PBEsol predicts that ordered InTe0.5S0.5 in Pmn21 (remark: doubtful) has an ε_∞ (isotropic average) of 14.97, a Tr(κ_L)/3 at 300 K of 1.912 W m⁻¹ K⁻¹, a directionally averaged lattice thermal conductivity at 300 K without isotope scattering of 1.920 W m⁻¹ K⁻¹ and a mean long-wavelength refractive index of 3.869.

r²SCAN predicts that As1 Br3 Cd3 in Pm (remark: doubtful) has an ε_∞ (isotropic average) of 4.638 and a mean long-wavelength refractive index of 2.154.

LDA gives calcium zirconium oxide (CaZrO3) in R-3c an ε_∞ (isotropic average) of 4.652, a mean long-wavelength refractive index of 2.157 and a n_e − n_o of -0.040. Measurements on CaZrO3 (orthorhombic perovskite, Pnma) find a refractive index of 2.06 (at 589 nm, greatest principal value).

SG4 predicts that potassium indium hydride (KInH2) in Cmcm (remark: doubtful) has an ε_∞ (isotropic average) of 6.643 and a mean long-wavelength refractive index of 2.577.

PBEsol gives ordered Cs0.5Rb1.5PdH4 in P-4 an ε_∞ (isotropic average) of 2.952, a mean long-wavelength refractive index of 1.718 and a n_e − n_o of 0.026.

PBEsol+D3(BJ) predicts that Ge1 H3 K1 in P21/m has an ε_∞ (isotropic average) of 3.905 and a mean long-wavelength refractive index of 1.976.

r²SCAN gives In2PbCl6 in R3 an ε_∞ (isotropic average) of 3.670 and a mean long-wavelength refractive index of 1.916.

HLE16 predicts that O8 S1 Se1 Te2 in Cm (+3% isotropic strain within the (010) plane) has an ε_∞ (isotropic average) of 3.920 and a mean long-wavelength refractive index of 1.980.

PBEsol+D3(BJ) gives As1 Cd1 Cl1 O2 in P21/m an ε_∞ (isotropic average) of 4.453 and a mean long-wavelength refractive index of 2.110.

r²SCAN gives ordered Hg0.25Mg0.75Te in P-43m an ε_∞ (isotropic average) of 6.302, a mean long-wavelength refractive index of 2.510 and a n_e − n_o of 0.000.

r²SCAN+D3(BJ) gives Ba2 Ca1 O3 S3 Zn3 in R3 (under biaxial strain of -4.5% in the (0001) plane, other dimensions fixed) an ε_∞ (isotropic average) of 4.709, a mean long-wavelength refractive index of 2.170 and a n_e − n_o of -0.177.

SG4 gives LiZn2ScSe4 in I-42m an ε_∞ (isotropic average) of 6.383, a mean long-wavelength refractive index of 2.526 and a n_e − n_o of 0.071.